W2C (P-31m, no. 162), V_W–N complex, N with 5 W and 2 C neighbors; r²SCAN; shortest nitrogen-tungsten distance 2.09 Å; shortest nitrogen-carbon distance 2.53 Å; distance from N to the nearest ideal W lattice site (vacant) 2.08 Å